Simulation summary

| Formula | Space group | Case | Functional | Spin polarization around the Fermi energy [%] | Largest local magnetic moment (spin contribution) [μ_B] |
|---|---|---|---|---|---|
| Ni$_2$Ge | #194 | Cr replacing Ge (Cr$_{\mathrm{Ge}}$), 1/12 substitution | HSE | -3.23 | 3.357 |